DFT (LDA) run on monoclinic ZnCd₂Al₃Bi₃S₃ (Cm) (remark: doubtful: it includes the strain energy of another functional's geometry) finished: ΔEf = -0.3 eV atom⁻¹
PET-OMat-S (machine-learned potential) run on monoclinic Sr₂ZnNAs (P2₁/m) finished: lowest zone-center optical phonon frequency (negative if imaginary) = 67.00 cm⁻¹, Tr(κL)/3 at room temperature = 2.837 W/m-K, direction-averaged lattice contribution to the thermal conductivity at room temperature with every element isotopically pure = 2.858 W/m-K